DFT results

Compound; Functional; Remark; Vt shift [V]; Extra thickness [angstrom]; Formation energy per cation from the crystalline oxide [eV]
amorphous SiO₂/largely crystalline HfO₂ with a layer of Sr-In oxide containing 75% Sr and 25% In; r2SCAN; a learned potential made the glass; -1.067; 2.455; -0.773
amorphous SiO₂/largely crystalline HfO₂ with a mixed oxide layer of 50% Sr and 50% Zr at 10.9×10¹⁴ cations/cm²; r2SCAN; "a learned potential made the glass; this method failed its lab check"; -0.906; 3.846; -0.418
amorphous SiO₂/largely crystalline HfO₂ with a layer of Ga-Ti oxide containing 75% Ga and 25% Ti; r2SCAN; a learned potential made the glass; 0.077; 2.183; 0.301
amorphous SiO₂/largely crystalline HfO₂ with a layer of Al-Sn oxide containing 50% Al and 50% Sn; r2SCAN; a learned potential made the glass; 0.034; 2.370; 0.635
PmO_x-layered amorphous SiO₂/largely crystalline HfO₂ stack at a cation areal density of 10.9×10¹⁴ cm⁻²; r2SCAN; "a learned potential made the glass; this method failed its lab check"; -0.833; 3.991; -0.249
amorphous SiO₂/largely crystalline HfO₂ with a layer of V-Zr oxide containing 50% V and 50% Zr; r2SCAN; a learned potential made the glass; -0.211; 3.169; 0.081
amorphous SiO₂/largely crystalline HfO₂ with a layer of La-Tm oxide containing 50% La and 50% Tm; r2SCAN; a learned potential made the glass; -0.441; 2.691; -0.215
amorphous SiO2/largely crystalline HfO2 with an oxide layer of 75% W and 25% Y; r2SCAN; a learned potential made the glass; -0.235; 3.928; -0.001
amorphous SiO₂/largely crystalline HfO₂ with a layer of B-Ti oxide containing 75% B and 25% Ti; r2SCAN; a learned potential made the glass; -0.088; 2.244; 0.106
amorphous SiO2/largely crystalline HfO2 with an oxide layer of 75% Y and 25% Eu; r2SCAN; a learned potential made the glass; -0.601; 2.602; -0.072
amorphous SiO2/largely crystalline HfO2 with an oxide layer of 75% V and 25% Ge; r2SCAN; a learned potential made the glass; -0.283; 3.466; -0.073
amorphous SiO₂/largely crystalline HfO₂ with a layer of Ag-Be oxide containing 75% Ag and 25% Be; r2SCAN; a learned potential made the glass; -0.872; 1.731; 0.083
amorphous SiO₂/largely crystalline HfO₂ with a layer of Ti-Ta oxide containing 75% Ti and 25% Ta; r2SCAN; a learned potential made the glass; -0.002; 2.678; 0.156
amorphous SiO₂/largely crystalline HfO₂ with a layer of Ce-W oxide containing 50% Ce and 50% W; r2SCAN; a learned potential made the glass; -0.465; 3.689; 0.353
amorphous SiO₂/largely crystalline HfO₂ with a layer of Sc-Zr oxide containing 50% Sc and 50% Zr; r2SCAN; a learned potential made the glass; -0.010; 2.404; 0.339
LaO_x-layered amorphous SiO₂/largely crystalline HfO₂ stack at a cation areal density of 10.9×10¹⁴ cm⁻²; r2SCAN; "a learned potential made the glass; this method failed its lab check"; -0.911; 4.368; -0.445